| formula | space group | case | method | remark | result |
|---|---|---|---|---|---|
| Ge₅C | I-4m2, No. 119 | neutral Ge vacancy defect (site 2 of 3), 30-atom cell, Ge-rich | PW91 | doubtful: it includes the strain energy of another functional's geometry | formation enthalpy -0.27 eV |
| germanium dioxide | - | (100)-oriented film, about 11 Å thick | DFT-PBE | - | EA 6.28 eV |